Computed values

- Y2O3 cluster model YCl2(H2O)-OY(OH)2(H2O) in the intermediate state of its Y–O bond-breaking reaction with HCl in water, 3 further explicit waters, etchant at 1 mol/L, its parts already together, a path on which the metal first binds the new group; at this point: with the bond whole and a new group other than water on the metal: ωB97M-V/SMD//B3LYP-D4 Y(central)–O(leaving) Wiberg index 0.42, IAO charge on the central Y atom 1.09 e, net atomic charge of the leaving O from IAO population analysis -0.82 e